Formula	Case	Method	Remark	Result
amorphous Si-O-C network in which 9% of the atoms are C and none are H (model stoichiometry Si$_{42}$C$_{10}$O$_{64}$)	reaction Si-O + CH3OH → Si-OCH3 + H-O of one molecule with one Si-O bond, at one 1.67 Å bond picked for a low transition state, with the attacked Si bonded to 4 O, and the leaving O to 2 Si at an angle of 133° to the bond	r²SCAN on r²SCAN+rVV10 geometries	barely checked against measurements; the glass is a bond-switching model; probably about 0.2 eV too low, to judge by coupled cluster on molecules	E(TS) − E(free molecule) − E(empty glass) -0.12 eV
hydrogenated amorphous silicon carbide (SiC:H) with 42% H (modelled as Si40C44H60)	reaction Si-Si + H2S → Si-SH + H-Si of one molecule with one Si-Si bond, at one 2.47 Å bond picked as typical, with the attacked Si bonded to 3 C and 1 Si, and the leaving Si to 3 C and 1 Si at angles of 101°, 110° and 119° to the bond	r²SCAN on r²SCAN+rVV10 geometries	barely checked against measurements; the glass is a bond-switching model; probably about 0.2 eV too low, to judge by coupled cluster on molecules	E(TS) − E(free molecule) − E(empty glass) 3.02 eV; activation energy relative to the molecule's lowest-energy state next to the bond 0.58 eV